First-principles data

Ti3Te (No. 194) was studied in PET-OMAD-S (machine-learned potential), where its energy relative to the Pm-3n phase equals 111.5 meV/atom.